{"formula": "YPtSb(110)/CdZnTe2(100) [zincblende (110)] heterojunction", "xc": "r2SCAN+rVV10 with HSE06 band edges", "VBM of YPtSb relative to CdZnTe2 [eV]": 1.66, "CBM of YPtSb relative to CdZnTe2 [eV]": 0.77}
{"formula": "Y0.8Si0.2O1.6 gate dielectric on 4H-SiC", "xc": "r2SCAN with hybrid band edges", "remark": "a learned potential made the glass", "hole tunneling barrier [eV]": 2.619}
{"formula": "W_Ni substitutional defect at the interface between NiSi(001) and Si(001)", "case": "1.12×10¹⁴ per cm²", "xc": "HSE06", "remark": "a lone dopant may differ; an idealized interface; the same calculation in r2SCAN failed its lab check", "Δφ_Bn, doped minus clean interface [eV]": -0.09}
{"formula": "Sc2Si2O7(110) (thortveitite type)–Ni(001) interface", "xc": "r2SCAN+rVV10", "remark": "this method failed a lab check: a work of adhesion's change between two substrates", "work of separation (WoS) [J m-2]": 1.26, "work of adhesion W_ad (at most 2γ_metal) [J m-2]": 1.26, "contact angle (CA) [degrees]": 125}